crystal	symmetry	system	functional	remark	E_vac − EF [eV]
ZrSnS2Se2	Pm	sheet, 2L	PBE+D3(BJ)	doubtful	5.98